DFT results

Li4PbSb2 [No. 166] / PET-MAD-S 1.6 (machine-learned potential) / shear modulus (Hill average): 20.86 GPa / Young's modulus (Hill average): 51.60 GPa / elastic constant C11: 65.49 GPa / elastic constant C12: 12.38 GPa / elastic constant C13: 21.59 GPa / elastic constant C33: 52.32 GPa
Zn4In3HgAl4 [No. 107] / PET-OMAD-S (machine-learned potential) / shear modulus (Hill average): 20.05 GPa / Young's modulus (Hill average): 54.03 GPa / highest zone-centre vibration of the computed cell: 303.2 cm⁻¹ / energy of mixing from ZnInAl and ZnHgAl in the P4/nmm structure: 2.783 meV/atom / Poisson's ratio (Hill average): 0.347 / longitudinal speed of sound in a polycrystal: 3.569 km/s
CaYB2O6 [No. 148] / MACE-MPA-0 (machine-learned potential) / shear modulus (Hill average): 31.49 GPa / Young's modulus (Hill average): 84.45 GPa / elastic constant C11: 159.0 GPa / elastic constant C12: 76.47 GPa / elastic constant C13: 65.11 GPa / elastic constant C33: 96.48 GPa
ordered GeTe0.25Se0.75 [No. 160] / PET-OMAD-S (machine-learned potential) / shear modulus (Hill average): 22.46 GPa / Young's modulus (Hill average): 56.14 GPa / elastic constant C11: 83.29 GPa / elastic constant C12: 24.88 GPa / elastic constant C13: 28.19 GPa / elastic constant C33: 36.02 GPa